{"compound": "Mg7Al", "space_group": "Fm-3m", "method": "r²SCAN", "aluminum 3p density of states at the Fermi energy per eV per aluminum atom": 0.55}
{"compound": "YZrSb", "space_group": "No. 139", "method": "r2SCAN+rVV10", "yttrium 4d density of states at the Fermi energy per eV per yttrium atom": 1.27, "zirconium 4d density of states at the Fermi energy per eV per zirconium atom": 1.11, "antimony 5s density of states at the Fermi energy per eV per antimony atom": 0.009, "antimony 5p density of states at the Fermi energy per eV per antimony atom": 0.083}